Relaxed structures from a DFT study of Au on Si's site near the interface of pseudomorphic Si0.75Ge0.25 on Si(001)

They can include metastable forms and reference structures, such as a clean host or a free molecule. Learned potentials proposed many of the starting structures, and made any amorphous part.

A periodic cell (AuGe60Si419, charge +2, net moment 1 μB), relaxed in HSE06:
480
Lattice="12.174 12.174 0 -12.174 12.174 0 0 0 32.9198" pbc="T T T"
Si -0.61 1.855 0.691
Ge -1.83 5.475 0.713
Si 1.83 6.683 0.707
Si -6.704 7.928 0.704
Si 5.468 7.926 0.705
Ge -3.053 9.136 0.712
Ge 9.12 9.134 0.712
Ge 0.63 10.307 0.689
Si -7.903 11.566 0.714
Si 4.27 11.565 0.714
Si -4.259 12.773 0.685
Si 7.914 12.773 0.686
Si -0.61 14.028 0.69
Si -9.136 15.205 0.71
Si 3.038 15.205 0.709
Si -5.495 16.462 0.687
Si 6.68 16.462 0.688
Ge -1.831 17.648 0.713
Si 1.83 18.858 0.707
Ge 0.63 22.481 0.69
Ge 0.013 0.026 2.086
Si -1.204 3.633 2.105
Si 2.406 4.849 2.058
Si -6.067 6.112 2.052
Si 6.106 6.11 2.052
Si -2.422 7.31 2.119
Si 1.232 8.478 2.107
Si -7.317 9.739 2.086
Si 4.856 9.738 2.086
Si -3.704 10.98 2.086
Si 8.469 10.979 2.086
Ge 0.013 12.199 2.086
Si -8.514 13.39 2.079
Si 3.659 13.389 2.078
Ge -4.864 14.618 2.081
Ge 7.31 14.618 2.081
Si -1.205 15.806 2.104
Si 2.405 17.023 2.058
Si -2.423 19.483 2.119
Si 1.231 20.652 2.107
Ge 4.248 5.497 3.437
Si -4.262 6.713 3.436
Ge 4.249 17.672 3.435
Si -4.264 18.885 3.436
Si -3.01 3.03 3.476
Si 0.603 4.277 3.459
Si -0.592 7.895 3.477
Si -9.134 9.137 3.465
Si 3.039 9.137 3.466
Si -5.505 10.355 3.46
Si 6.668 10.353 3.461
Ge -1.869 11.57 3.497
Ge 10.304 11.569 3.497
Si -10.309 12.785 3.466
Si 1.865 12.785 3.466
Si -6.705 13.971 3.461
Si 5.468 13.97 3.46
Si -3.01 15.204 3.477
Si 0.602 16.45 3.458
Si -0.592 20.068 3.476
Si 3.609 7.32 4.84
Si -4.878 8.52 4.788
Si 7.293 8.516 4.788
Si -1.2 9.71 4.828
Si -9.706 10.976 4.822
Si 2.467 10.976 4.823
Si -6.086 12.178 4.839
Si 6.087 12.178 4.838
Si 3.61 19.495 4.838
Si -1.201 21.883 4.827
Ge 1.209 2.436 4.869
Ge -3.641 4.881 4.852
Si 0.005 6.079 4.856
Si -2.455 13.42 4.896
Si 9.718 13.42 4.895
Ge 1.207 14.61 4.868
Ge -7.305 15.8 4.877
Ge 4.868 15.801 4.875
Ge -3.642 17.053 4.853
Si 0.004 18.251 4.855
Si 1.822 6.683 6.226
Ge -6.694 7.885 6.203
Ge 5.478 7.882 6.206
Ge -3.039 9.083 6.205
Ge 0.62 10.371 6.224
Si -7.913 11.619 6.199
Si 4.26 11.619 6.2
Si -4.289 12.818 6.225
Si 7.884 12.817 6.222
Si 1.822 18.857 6.223
Ge -3.04 21.252 6.201
Ge 0.62 22.544 6.221
Si -0.642 1.828 6.272
Si 3.029 3.051 6.286
Si -1.791 5.467 6.253
Si -0.642 14.002 6.272
Si 3.028 15.226 6.284
Si -5.467 16.427 6.266
Si 6.707 16.428 6.263
Si -1.791 17.639 6.252
Si -0.001 0.031 7.642
Si -1.216 3.653 7.639
Si 2.429 4.879 7.624
Si -2.453 7.249 7.62
Si 1.207 8.5 7.582
Ge -7.292 9.789 7.597
Ge 4.88 9.788 7.598
Ge -3.634 10.982 7.618
Ge 8.538 10.977 7.611
Si -0.003 12.207 7.645
Si -8.518 13.401 7.62
Si 3.652 13.402 7.618
Si -4.872 14.615 7.624
Si 7.301 14.616 7.619
Si -1.218 15.826 7.64
Si 2.427 17.054 7.622
Si -6.096 18.224 7.628
Si 6.079 18.227 7.624
Si -2.454 19.42 7.618
Si 1.207 20.673 7.579
Si 0.613 4.269 9
Si 4.259 5.442 8.993
Si -4.273 6.649 8.975
Ge -0.621 7.919 9.005
Ge 3.004 9.146 9.001
Si -5.464 10.358 9.004
Si 6.711 10.356 9.001
Si -1.796 11.583 9.033
Si 10.375 11.577 9.022
Si -10.341 12.807 8.988
Si 1.831 12.808 8.991
Si -6.7 14.03 8.983
Si 5.471 14.034 8.976
Si -3.049 15.207 9
Si 9.124 15.206 8.994
Si 0.612 16.443 9
Si 4.259 17.62 8.987
Si -4.271 18.821 8.976
Ge -0.62 20.091 9.002
Ge 3.004 21.32 8.998
Si 1.255 2.456 10.357
Si -3.689 4.844 10.352
Si 0.028 6.077 10.383
Ge 3.658 7.269 10.409
Ge -4.86 8.505 10.379
Ge 7.313 8.502 10.377
Si -1.224 9.766 10.414
Si -9.8 10.99 10.371
Si 2.37 10.991 10.373
Ge -6.056 12.204 10.38
Ge 6.109 12.206 10.371
Si -2.442 13.396 10.378
Si 9.729 13.387 10.364
Si 1.252 14.634 10.36
Si -7.311 15.816 10.388
Si 4.863 15.824 10.382
Si -3.693 17.017 10.357
Si 0.025 18.252 10.384
Ge 3.658 19.444 10.406
Si -1.224 21.938 10.409
Ge -0.585 1.802 11.74
Ge -1.855 5.511 11.731
Si 6.685 16.432 11.749
Ge -1.856 17.688 11.737
Si 3.039 3.053 11.766
Si 1.808 6.675 11.795
Si -6.68 7.874 11.798
Si 5.498 7.873 11.797
Si -3.039 9.163 11.782
Si 9.136 9.165 11.779
Si 0.604 10.345 11.771
Ge -7.958 11.58 11.765
Ge 4.215 11.582 11.76
Si -4.223 12.805 11.794
Si 7.944 12.811 11.777
Ge -0.577 13.981 11.758
Si 3.043 15.231 11.76
Si -5.49 16.431 11.757
Si 1.807 18.849 11.791
Si 0.605 22.52 11.766
Si -2.474 7.339 13.138
Si 1.237 8.527 13.124
Si 8.507 10.976 13.138
Si 3.605 13.42 13.149
Si -4.854 14.63 13.129
Si 7.319 14.632 13.122
Si -2.483 19.514 13.143
Si 1.238 20.701 13.119
Ge -1.218 3.66 13.175
Si 2.448 4.866 13.15
Ge -7.297 9.715 13.188
Ge 4.87 9.714 13.181
Si -3.647 10.973 13.156
Si 0.007 12.137 13.167
Si -8.568 13.409 13.158
Ge -1.218 15.854 13.196
Si 2.449 17.048 13.154
Si -6.081 18.236 13.16
Si 6.104 18.24 13.156
Si 0.005 24.308 13.16
Si 0.648 4.262 14.521
Si 4.262 5.48 14.529
Si -4.263 6.701 14.525
Ge -0.62 7.947 14.511
Si 6.721 10.363 14.546
Si -1.824 11.555 14.522
Si 10.327 11.585 14.491
Si -10.364 12.744 14.53
Si 1.825 12.747 14.519
Ge -6.701 14.005 14.531
Ge 5.476 14.001 14.521
Si -3.085 15.25 14.546
Si 9.087 15.257 14.532
Si 0.667 16.444 14.546
Si 4.274 17.635 14.522
Si -4.272 18.88 14.53
Ge -0.618 20.133 14.51
Si 3.013 9.107 14.554
Si -5.445 10.358 14.556
Si 3.006 21.277 14.558
Ge 1.23 2.422 15.923
Si -3.66 4.892 15.908
Ge 0.019 6.074 15.931
Si 3.65 7.294 15.906
Si -4.842 8.525 15.897
Si 7.291 8.525 15.896
Si -1.225 9.773 15.925
Si -9.759 10.92 15.928
Si 2.428 10.943 15.905
Si -6.096 12.15 15.925
Si 6.078 12.153 15.923
Ge -2.462 13.393 15.913
Ge 9.705 13.404 15.908
Ge 1.228 14.591 15.93
Si -7.302 15.859 15.923
Si 4.881 15.851 15.925
Si -3.665 17.068 15.909
Si 3.695 19.478 15.9
Si -1.287 21.96 15.893
Ge 0.022 18.293 15.973
Si 0.492 22.626 17.244
Si -0.636 1.865 17.302
Si -1.851 5.476 17.293
Si 1.862 6.702 17.311
Si -6.658 7.905 17.264
Si 5.472 7.918 17.265
Si -3.038 9.131 17.281
Si 9.096 9.146 17.272
Si 0.606 10.357 17.28
Si 4.25 11.546 17.271
Si -7.935 11.555 17.279
Si -4.303 12.767 17.309
Si 7.869 12.775 17.303
Si -0.623 13.996 17.32
Si -9.096 15.231 17.303
Si 3.094 15.192 17.294
Si -5.477 16.449 17.282
Si 6.705 16.444 17.279
Si -1.85 17.633 17.305
Si 1.958 18.789 17.32
Si -6.069 6.087 18.646
Si 6.082 6.098 18.635
Si -2.43 7.31 18.647
Si 1.222 8.531 18.645
Si -7.283 9.727 18.612
Si 4.861 9.731 18.641
Si -3.658 10.946 18.648
Si -8.513 13.389 18.644
Si -4.879 14.615 18.645
Si 7.296 14.615 18.649
Si -2.461 19.489 18.614
Au 1.223 20.735 18.606
Si -0.034 0.049 18.671
Si -1.233 3.673 18.67
Si 2.446 4.87 18.662
Si 8.496 10.957 18.653
Si -0.003 12.168 18.657
Si 3.667 13.366 18.655
Si -1.229 15.821 18.666
Si 2.478 16.988 18.696
Si 0.611 4.263 20.012
Si 4.269 5.483 20.019
Si -4.25 6.697 20.011
Si -0.601 7.91 20.005
Si -9.032 9.073 20.042
Si 3.041 9.135 20.011
Si -5.474 10.338 20.022
Si 6.678 10.343 20.012
Si -1.831 11.556 20.014
Si 10.316 11.582 20.01
Si -10.345 12.783 19.997
Si 1.827 12.782 20.01
Si -6.696 14 20.012
Si 5.484 13.989 20.016
Si -3.055 15.208 20.016
Si 9.119 15.22 20.017
Si 0.606 16.427 20.011
Si 4.304 17.627 20.027
Si -4.277 18.874 20.018
Si -0.697 20.1 20.034
Si -9.762 10.93 21.334
Si 0.029 18.275 21.348
Si 1.218 2.432 21.369
Si -3.652 4.872 21.376
Si 0.005 6.088 21.372
Si 3.651 7.309 21.371
Si -4.865 8.513 21.375
Si 7.296 8.525 21.372
Si -1.216 9.732 21.37
Si 2.436 10.959 21.374
Si -6.089 12.17 21.364
Si 6.087 12.168 21.378
Si -2.441 13.382 21.371
Si 9.726 13.402 21.382
Si 1.218 14.603 21.376
Si -7.301 15.827 21.371
Si 4.885 15.803 21.39
Si -3.652 17.045 21.362
Si 3.683 19.429 21.401
Si -1.226 21.95 21.375
Si -0.608 1.824 22.729
Si 3.043 3.044 22.727
Si -1.822 5.476 22.73
Si 1.828 6.696 22.733
Si 5.472 7.912 22.736
Si -3.037 9.126 22.735
Si 9.114 9.124 22.738
Si 0.608 10.347 22.73
Si -7.914 11.545 22.713
Si 4.259 11.567 22.735
Si -4.263 12.773 22.733
Si 7.908 12.779 22.74
Si -0.612 13.994 22.729
Si 3.043 15.216 22.734
Si -5.477 16.434 22.733
Si 6.706 16.427 22.743
Si -1.829 17.663 22.718
Si 1.83 18.872 22.743
Si 0.61 22.515 22.734
Si -6.668 7.906 22.756
Si 0.001 0.002 24.09
Si -1.215 3.651 24.092
Si 2.435 4.869 24.09
Si 6.089 6.086 24.09
Si -2.432 7.298 24.093
Si 1.218 8.522 24.091
Si -7.308 9.733 24.091
Si 4.87 9.741 24.092
Si -3.652 10.951 24.093
Si 8.525 10.961 24.098
Si -0.001 12.171 24.092
Si -8.531 13.381 24.074
Si 3.651 13.39 24.095
Si -4.868 14.604 24.086
Si 7.308 14.603 24.103
Si -1.209 15.829 24.08
Si 2.435 17.037 24.096
Si 6.095 18.245 24.107
Si -2.428 19.479 24.089
Si 1.218 20.696 24.098
Si 4.261 5.475 25.448
Si -10.347 12.782 25.45
Si -6.698 13.989 25.438
Si -3.043 15.219 25.443
Si -4.26 18.866 25.45
Si -3.038 3.038 25.456
Si 0.611 4.261 25.451
Si -4.251 6.69 25.459
Si -0.607 7.912 25.453
Si -9.13 9.131 25.455
Si 3.043 9.131 25.451
Si -5.478 10.344 25.452
Si 6.694 10.343 25.453
Si -1.826 11.565 25.453
Si 10.353 11.563 25.456
Si 1.823 12.783 25.452
Si 5.476 13.998 25.454
Si 0.607 16.434 25.453
Si 4.26 17.649 25.456
Si -0.608 20.086 25.457
Si 1.219 2.437 26.811
Si -3.65 4.861 26.817
Si 0 6.086 26.813
Si 3.653 7.303 26.805
Si -4.868 8.517 26.81
Si 7.31 8.519 26.809
Si -1.217 9.738 26.812
Si -9.738 10.959 26.811
Si 2.436 10.957 26.81
Si -6.09 12.171 26.808
Si 6.087 12.172 26.812
Si -2.432 13.394 26.809
Si 9.744 13.39 26.818
Si 1.217 14.608 26.813
Si -7.307 15.818 26.8
Si 4.869 15.822 26.814
Si -3.652 17.038 26.808
Si -0.001 18.259 26.815
Si 3.651 19.477 26.811
Si -1.215 21.913 26.815
Si -0.603 1.828 28.175
Si -1.825 5.473 28.173
Si 1.829 6.697 28.168
Si -6.695 7.908 28.167
Si 5.479 7.907 28.163
Si -3.043 9.132 28.171
Si 9.131 9.131 28.174
Si 0.611 10.348 28.169
Si -7.914 11.566 28.173
Si 4.259 11.564 28.172
Si -4.264 12.784 28.166
Si 7.911 12.78 28.172
Si -0.608 14.003 28.174
Si -9.127 15.217 28.169
Si 3.044 15.218 28.173
Si -5.483 16.426 28.165
Si 6.693 16.429 28.174
Si -1.83 17.646 28.172
Si 1.827 18.871 28.172
Si 0.613 22.522 28.172
Si -1.215 3.651 29.54
Si 2.438 4.872 29.526
Si 6.078 6.079 29.523
Si -2.44 7.3 29.525
Si 1.222 8.524 29.528
Si -7.301 9.734 29.522
Si 4.874 9.733 29.521
Si -3.652 10.961 29.529
Si 8.522 10.958 29.534
Si -12.167 12.174 29.531
Si 0.005 12.174 29.528
Si -8.521 13.394 29.533
Si 3.653 13.393 29.534
Si -4.875 14.604 29.531
Si 7.3 14.603 29.535
Si -1.218 15.826 29.539
Si 2.437 17.046 29.53
Si 6.079 18.256 29.529
Si -2.441 19.473 29.526
Si 1.222 20.698 29.531
Si 0.618 4.264 30.891
Si 4.257 5.478 30.897
Si -4.271 6.696 30.883
Si -0.609 7.907 30.876
Si -9.119 9.125 30.889
Si 3.055 9.124 30.887
Si 6.691 10.348 30.888
Si -5.482 10.351 30.886
Si -1.822 11.573 30.884
Si 10.352 11.573 30.886
Si -10.344 12.783 30.895
Si 1.828 12.782 30.893
Si -6.699 14.001 30.901
Si 5.475 14 30.902
Si -3.05 15.212 30.891
Si 9.125 15.212 30.893
Si 0.616 16.438 30.892
Si 4.256 17.653 30.899
Si -4.273 18.867 30.881
Si -0.61 20.081 30.877
Si -3.679 4.866 32.236
Si 0.021 6.097 32.243
Si -4.899 8.516 32.239
Si 7.273 8.513 32.239
Si -1.221 9.735 32.217
Si -9.698 10.96 32.239
Si 2.476 10.959 32.238
Si -3.68 17.039 32.235
Si 0.02 18.271 32.244
Si -1.221 21.908 32.219
Si 1.221 2.437 32.254
Si 3.65 7.303 32.264
Si -6.087 12.171 32.257
Si 6.086 12.169 32.257
Si -2.431 13.392 32.257
Si 9.743 13.392 32.259
Si 1.221 14.611 32.253
Si -7.318 15.827 32.262
Si 4.857 15.827 32.263
Si 3.65 19.478 32.266

A periodic cell (AuGe60Si419, charge +1), relaxed in HSE06:
480
Lattice="12.174 12.174 0 -12.174 12.174 0 0 0 32.9198" pbc="T T T"
Si -0.61 1.854 0.69
Ge -1.83 5.475 0.713
Si 1.83 6.683 0.707
Si -6.704 7.929 0.703
Si 5.468 7.926 0.704
Ge -3.053 9.137 0.712
Ge 9.119 9.134 0.711
Ge 0.63 10.308 0.689
Si -7.903 11.565 0.713
Si 4.269 11.565 0.714
Si -4.26 12.774 0.684
Si 7.914 12.772 0.685
Si -0.612 14.03 0.691
Si -9.136 15.204 0.709
Si 3.037 15.206 0.709
Si -5.495 16.462 0.686
Si 6.68 16.463 0.687
Ge -1.832 17.649 0.712
Si 1.83 18.858 0.706
Ge 0.63 22.481 0.688
Ge 0.013 0.025 2.086
Si -1.204 3.632 2.104
Si 2.406 4.849 2.058
Si -6.066 6.113 2.052
Si 6.106 6.11 2.052
Si -2.421 7.311 2.119
Si 1.231 8.478 2.107
Si -7.316 9.739 2.086
Si 4.856 9.738 2.085
Si -3.704 10.981 2.086
Si 8.468 10.978 2.086
Ge 0.013 12.2 2.086
Si -8.513 13.389 2.079
Si 3.659 13.39 2.078
Ge -4.864 14.618 2.081
Ge 7.31 14.618 2.081
Si -1.206 15.807 2.105
Si 2.406 17.024 2.058
Si -2.423 19.483 2.12
Si 1.231 20.652 2.107
Ge 4.249 5.496 3.438
Si -4.262 6.713 3.437
Ge 4.249 17.672 3.436
Si -4.264 18.884 3.436
Si -3.01 3.029 3.477
Si 0.603 4.275 3.46
Si -0.592 7.894 3.477
Si -9.133 9.137 3.465
Si 3.04 9.136 3.466
Si -5.504 10.355 3.461
Si 6.668 10.352 3.462
Ge -1.869 11.571 3.498
Ge 10.304 11.568 3.497
Si -10.308 12.784 3.466
Si 1.865 12.785 3.467
Si -6.704 13.97 3.462
Si 5.469 13.97 3.461
Si -3.011 15.204 3.478
Si 0.602 16.451 3.458
Si -0.592 20.067 3.476
Si 3.61 7.319 4.841
Si -4.877 8.52 4.79
Si 7.293 8.515 4.79
Si -1.2 9.71 4.829
Si -9.705 10.975 4.823
Si 2.468 10.975 4.824
Si -6.085 12.178 4.841
Si 6.088 12.177 4.839
Si 3.611 19.495 4.84
Si -1.2 21.882 4.828
Ge 1.211 2.434 4.869
Ge -3.64 4.88 4.854
Si 0.005 6.077 4.857
Si -2.456 13.421 4.897
Si 9.719 13.419 4.895
Ge 1.208 14.611 4.869
Ge -7.304 15.799 4.879
Ge 4.869 15.801 4.877
Ge -3.642 17.053 4.856
Si 0.005 18.252 4.857
Si 1.823 6.681 6.227
Ge -6.694 7.885 6.206
Ge 5.479 7.879 6.209
Ge -3.038 9.084 6.207
Ge 0.621 10.371 6.225
Si -7.912 11.618 6.202
Si 4.261 11.617 6.202
Si -4.288 12.818 6.228
Si 7.885 12.815 6.224
Si 1.822 18.857 6.225
Ge -3.039 21.251 6.204
Ge 0.621 22.542 6.223
Si -0.639 1.824 6.271
Si 3.031 3.048 6.288
Si -1.789 5.465 6.254
Si -0.642 14.003 6.274
Si 3.028 15.226 6.285
Si -5.466 16.425 6.269
Si 6.708 16.427 6.265
Si -1.79 17.639 6.254
Si 0.001 0.028 7.645
Si -1.212 3.65 7.638
Si 2.43 4.876 7.626
Si -2.452 7.248 7.621
Si 1.208 8.498 7.582
Ge -7.291 9.788 7.602
Ge 4.883 9.786 7.601
Ge -3.632 10.983 7.622
Ge 8.54 10.975 7.614
Si -0.002 12.207 7.646
Si -8.517 13.398 7.623
Si 3.653 13.402 7.618
Si -4.871 14.614 7.629
Si 7.304 14.614 7.621
Si -1.216 15.827 7.644
Si 2.427 17.054 7.625
Si -6.095 18.22 7.634
Si 6.08 18.226 7.627
Si -2.452 19.419 7.622
Si 1.208 20.672 7.583
Si 0.617 4.264 9.003
Si 4.259 5.435 8.998
Si -4.271 6.649 8.977
Ge -0.619 7.917 9.005
Ge 3.005 9.143 9.002
Si -5.463 10.358 9.008
Si 6.713 10.354 9.004
Si -1.794 11.586 9.036
Si 10.379 11.573 9.026
Si -10.339 12.803 8.993
Si 1.831 12.809 8.991
Si -6.699 14.027 8.987
Si 5.472 14.033 8.976
Si -3.047 15.207 9.004
Si 9.131 15.201 8.993
Si 0.613 16.444 9.005
Si 4.26 17.62 8.99
Si -4.269 18.819 8.981
Ge -0.619 20.089 9.006
Ge 3.005 21.319 9.003
Si -3.681 4.84 10.346
Si 1.256 2.45 10.362
Si 0.032 6.075 10.383
Ge 3.66 7.266 10.41
Ge -4.861 8.504 10.383
Ge 7.318 8.5 10.383
Si -1.222 9.766 10.414
Si -9.799 10.987 10.379
Si 2.37 10.989 10.371
Ge -6.056 12.203 10.388
Ge 6.109 12.205 10.37
Si -2.437 13.399 10.384
Si 9.734 13.383 10.367
Si 1.255 14.633 10.363
Si -7.313 15.808 10.397
Si 4.864 15.822 10.382
Si -3.69 17.016 10.364
Si 0.027 18.251 10.391
Ge 3.658 19.443 10.412
Si -1.22 21.936 10.416
Ge -0.581 1.793 11.748
Ge -1.849 5.507 11.729
Si 6.696 16.426 11.739
Ge -1.853 17.689 11.746
Si 3.037 3.038 11.78
Si 1.811 6.67 11.796
Si -6.679 7.873 11.804
Si 5.499 7.871 11.799
Si -3.037 9.163 11.782
Si 9.141 9.161 11.787
Si 0.605 10.345 11.771
Ge -7.956 11.575 11.774
Ge 4.214 11.582 11.758
Si -4.219 12.806 11.797
Si 7.944 12.807 11.775
Ge -0.573 13.99 11.768
Si 3.043 15.233 11.764
Si -5.49 16.428 11.76
Si 1.809 18.848 11.8
Si 0.607 22.514 11.776
Si -6.054 6.056 13.143
Si -2.467 7.337 13.135
Si 1.239 8.525 13.122
Si 8.506 10.976 13.138
Si 3.607 13.418 13.148
Si -4.851 14.63 13.136
Si 7.323 14.629 13.118
Si 1.239 20.698 13.134
Ge -1.216 3.657 13.176
Si 2.448 4.86 13.153
Ge -7.301 9.71 13.202
Ge 4.867 9.713 13.177
Si -3.644 10.973 13.158
Si 0.01 12.137 13.168
Si -8.578 13.391 13.18
Ge -1.205 15.863 13.213
Si 2.455 17.047 13.16
Si -6.081 18.233 13.163
Si -2.474 19.515 13.158
Si 0.005 24.3 13.173
Si 0.649 4.252 14.525
Si 4.262 5.476 14.531
Si -4.253 6.699 14.518
Ge -0.615 7.945 14.51
Si 6.716 10.361 14.542
Si -1.82 11.557 14.522
Si 10.318 11.582 14.495
Si 1.827 12.751 14.52
Ge -6.7 13.999 14.536
Ge 5.481 13.997 14.517
Si 9.087 15.255 14.531
Si 4.301 17.625 14.505
Si -4.272 18.878 14.533
Ge -0.613 20.133 14.534
Si 3.012 9.106 14.553
Si -5.44 10.357 14.557
Si -10.371 12.709 14.565
Si -3.081 15.255 14.551
Si 0.676 16.47 14.573
Si 3.008 21.265 14.578
Ge 1.227 2.411 15.929
Si -3.658 4.892 15.906
Ge 0.018 6.069 15.93
Si 3.644 7.291 15.905
Si -4.822 8.524 15.891
Si 7.275 8.523 15.892
Si -1.216 9.775 15.924
Si 2.431 10.944 15.903
Si -6.101 12.143 15.931
Si 6.079 12.149 15.921
Ge -2.461 13.396 15.915
Ge 9.701 13.406 15.908
Ge 1.233 14.595 15.931
Si 4.889 15.843 15.919
Si -7.3 15.855 15.926
Si -3.653 17.074 15.917
Si 3.739 19.451 15.879
Si -1.309 21.964 15.901
Si -9.791 10.873 15.986
Ge 0.066 18.321 16.02
Si -0.645 1.868 17.308
Si -1.852 5.477 17.294
Si 1.858 6.698 17.311
Si -6.631 7.903 17.254
Si 5.462 7.912 17.265
Si -3.025 9.136 17.279
Si 9.069 9.145 17.269
Si 0.612 10.361 17.28
Si -7.936 11.537 17.287
Si 4.254 11.54 17.27
Si -4.302 12.767 17.309
Si 7.866 12.776 17.303
Si -0.62 14.004 17.32
Si -9.096 15.224 17.305
Si 3.107 15.182 17.293
Si 6.709 16.442 17.276
Si -5.473 16.451 17.283
Si -1.839 17.656 17.314
Si 2.051 18.812 17.347
Si 0.431 22.591 17.311
Si -6.06 6.086 18.643
Si 6.061 6.091 18.637
Si -2.427 7.313 18.646
Si 1.222 8.531 18.644
Si -7.237 9.722 18.615
Si 4.858 9.726 18.641
Si -3.638 10.953 18.648
Si -8.516 13.379 18.645
Si -4.878 14.615 18.645
Si 7.296 14.615 18.649
Si -2.51 19.492 18.625
Au 1.217 20.694 18.619
Si -0.058 0.058 18.679
Si -1.241 3.676 18.67
Si 2.436 4.863 18.662
Si 8.486 10.959 18.655
Si 0.006 12.176 18.656
Si 3.676 13.359 18.652
Si -1.225 15.832 18.664
Si 2.505 16.972 18.687
Si 0.605 4.256 20.013
Si 4.254 5.479 20.018
Si -4.246 6.701 20.011
Si -0.599 7.91 20.006
Si -9 9.028 19.977
Si 3.038 9.137 20.012
Si -5.446 10.343 20.018
Si 6.671 10.342 20.014
Si -1.817 11.563 20.012
Si 10.295 11.598 20.022
Si -10.352 12.768 19.993
Si 1.832 12.793 20.008
Si -6.697 13.997 20.01
Si 5.487 13.986 20.017
Si -3.052 15.215 20.013
Si 9.113 15.226 20.02
Si 0.615 16.455 19.998
Si 4.318 17.617 20.029
Si -4.307 18.873 20.016
Si -0.745 20.189 19.98
Si -9.764 10.887 21.291
Si 0.028 18.335 21.293
Si 1.216 2.421 21.366
Si -3.654 4.876 21.378
Si 0.003 6.085 21.372
Si 3.644 7.308 21.372
Si -4.855 8.517 21.376
Si 7.281 8.525 21.377
Si -1.211 9.735 21.369
Si 2.434 10.966 21.372
Si -6.087 12.166 21.36
Si 6.085 12.167 21.38
Si -2.439 13.388 21.368
Si 9.714 13.413 21.39
Si 1.217 14.624 21.366
Si -7.304 15.825 21.369
Si 4.893 15.799 21.392
Si -3.656 17.051 21.359
Si 3.704 19.427 21.393
Si -1.272 21.963 21.393
Si -0.611 1.824 22.728
Si 3.04 3.039 22.724
Si -1.822 5.477 22.732
Si 1.823 6.696 22.734
Si 5.462 7.915 22.738
Si -3.032 9.128 22.735
Si 0.61 10.352 22.73
Si -7.928 11.528 22.687
Si 4.255 11.57 22.736
Si -4.263 12.776 22.729
Si 7.901 12.784 22.747
Si -0.61 14.006 22.722
Si 3.042 15.222 22.73
Si -5.477 16.436 22.729
Si 6.708 16.428 22.748
Si -1.815 17.691 22.684
Si 1.829 18.885 22.712
Si 0.604 22.511 22.709
Si -6.661 7.904 22.751
Si 9.091 9.139 22.751
Si -1.215 3.65 24.092
Si 2.433 4.866 24.088
Si -6.076 6.075 24.108
Si 6.084 6.087 24.088
Si -2.43 7.3 24.094
Si 1.216 8.524 24.092
Si -7.307 9.733 24.081
Si 4.863 9.744 24.095
Si -3.651 10.954 24.09
Si 8.508 10.966 24.111
Si -0.002 12.18 24.087
Si -8.533 13.368 24.06
Si 3.647 13.396 24.094
Si -4.869 14.606 24.082
Si 7.305 14.606 24.109
Si -1.209 15.851 24.059
Si 2.429 17.052 24.078
Si -2.433 19.485 24.081
Si 1.216 20.699 24.083
Si 0.002 24.342 24.078
Si 4.258 5.474 25.446
Si -9.133 9.133 25.444
Si -5.48 10.346 25.445
Si -1.826 11.57 25.449
Si 10.352 11.563 25.449
Si -10.35 12.78 25.441
Si -6.702 13.984 25.428
Si -3.039 15.23 25.43
Si 0.606 16.443 25.441
Si 4.254 17.656 25.446
Si -4.26 18.868 25.444
Si -0.609 20.089 25.446
Si -3.038 3.038 25.457
Si 0.609 4.262 25.451
Si -4.25 6.69 25.46
Si -0.608 7.914 25.454
Si 3.039 9.133 25.453
Si 6.683 10.35 25.462
Si 1.821 12.787 25.451
Si 5.471 14.003 25.456
Si 1.219 2.434 26.806
Si -3.65 4.861 26.818
Si 0 6.087 26.813
Si 3.651 7.303 26.804
Si -4.87 8.52 26.807
Si 7.307 8.52 26.807
Si -1.218 9.743 26.81
Si -9.739 10.959 26.804
Si 2.432 10.961 26.81
Si -6.09 12.172 26.802
Si 6.078 12.178 26.818
Si -2.431 13.403 26.8
Si 9.745 13.388 26.816
Si 1.214 14.616 26.806
Si -7.309 15.813 26.794
Si 4.862 15.829 26.809
Si -3.655 17.041 26.803
Si -0.003 18.263 26.807
Si 3.648 19.481 26.804
Si -1.216 21.912 26.81
Si -0.603 1.827 28.174
Si -1.825 5.473 28.174
Si 1.828 6.697 28.169
Si -6.697 7.91 28.162
Si 5.478 7.907 28.161
Si -3.045 9.135 28.168
Si 9.13 9.132 28.169
Si 0.608 10.351 28.169
Si -7.915 11.566 28.167
Si 4.253 11.568 28.176
Si -4.263 12.788 28.158
Si 7.91 12.782 28.169
Si -0.609 14.008 28.169
Si -9.129 15.216 28.165
Si 3.04 15.222 28.169
Si -5.485 16.425 28.159
Si 6.69 16.432 28.17
Si -1.831 17.649 28.166
Si 1.825 18.874 28.166
Si 0.612 22.523 28.166
Si -1.215 3.651 29.539
Si 2.437 4.87 29.525
Si 6.077 6.078 29.52
Si -2.441 7.302 29.524
Si 1.221 8.525 29.528
Si -7.302 9.735 29.519
Si 4.872 9.733 29.52
Si -3.653 10.965 29.524
Si 8.52 10.959 29.531
Si -12.167 12.174 29.528
Si 0.004 12.179 29.526
Si -8.522 13.393 29.53
Si 3.648 13.398 29.534
Si -4.876 14.605 29.527
Si 7.298 14.605 29.532
Si -1.219 15.829 29.535
Si 2.434 17.049 29.527
Si 6.077 18.258 29.526
Si -2.441 19.474 29.523
Si 1.221 20.699 29.528
Si 0.618 4.263 30.891
Si 4.256 5.478 30.895
Si -4.272 6.697 30.881
Si -0.611 7.908 30.875
Si -9.119 9.125 30.886
Si 3.054 9.124 30.887
Si 6.69 10.348 30.886
Si -5.483 10.352 30.882
Si -1.824 11.576 30.882
Si 10.351 11.573 30.884
Si -10.344 12.782 30.893
Si 1.825 12.785 30.894
Si -6.7 14.001 30.898
Si 5.473 14.001 30.901
Si -3.051 15.213 30.888
Si 9.124 15.213 30.891
Si 0.614 16.44 30.89
Si 4.255 17.655 30.897
Si -4.274 18.867 30.877
Si -0.611 20.082 30.875
Si -3.68 4.867 32.235
Si 0.02 6.098 32.242
Si -4.899 8.518 32.237
Si 7.272 8.512 32.237
Si -1.221 9.737 32.216
Si -9.698 10.96 32.238
Si 2.475 10.961 32.237
Si -3.681 17.04 32.233
Si 0.019 18.273 32.243
Si -1.222 21.908 32.217
Si 1.221 2.436 32.253
Si 3.649 7.303 32.264
Si -6.088 12.171 32.255
Si 6.085 12.17 32.256
Si -2.432 13.393 32.256
Si 9.742 13.392 32.257
Si 1.219 14.613 32.253
Si -7.318 15.827 32.261
Si 4.856 15.829 32.262
Si 3.65 19.479 32.265
